Simulation summary

| Compound | Functional | Remark | d(Zr–C) at the transition state for the bond being cleaved [Å] | Transition-state C–H distance for the bond being formed [Å] | Magnitude of the imaginary frequency at the transition state in the rigid-slab approximation [cm-1] | net adsorbate charge at the transition state from Bader analysis [e] | ΔE$_{ZPE}$‡ for the forward reaction [eV] |
|---|---|---|---|---|---|---|---|
| reaction Zr(CH3)2Cp2* + H* → Zr(CH3)Cp2* + CH4* on Al-terminated D023-ZrAl3(110) | rev-vdW-DF2 | the barrier may be far too high, as the path may not begin at the reactant's lowest pose | 2.52 | 1.55 | 990 | -0.45 | 0.02 |